According to a mean-field microkinetic model on RPBE//rev-vdW-DF2 (worse than guessing on published processes), AB-type thermal ALD of Mo on the Mo(110) surface (A = MoO₂(acac)2, B = (CH₃)₂NNH₂) (doses: 10 Pa for 2 s then 100 Pa for 10 s, with 5 s purges, acac: acetylacetonate) (remark: this model missed its lab check; the model has no sink for the precursor's carbon, so any that stays limits growth; no growth of Mo, with solid C favoured; that may be false, as this functional puts deposition too far uphill) has a net Mo GPC at 100 °C of 0.00 atoms/nm², a net Mo GPC at 200 °C of 0.00 atoms/nm² and a net Mo GPC at 300 °C of 0.00 atoms/nm².

According to LAK ΔSCF on r2SCAN geometries, an O atom (neighbours Ga at 1.82 Å (which has 4 O), Zn at 1.92 Å (4 O), Zn at 1.99 Å (4 O); 2.47 Å from the defect) at interstitial H (charge -1; as H on metal; nearest metals Zn at 1.7 Å, In at 2.0 Å, Ga at 2.4 Å, Zn at 3.0 Å and Ga at 3.1 Å) in amorphous InGaZnO₄ quenched at 3 K/ps (remark: not checked against measurements; a learned potential made the glass; usually not the lowest form at this charge; without the cell's charged background, about 0.2 eV higher per unit of positive charge) has a XPS chemical shift ΔEb of the O 1s level relative to its mean in the defect-free film of -0.59 eV.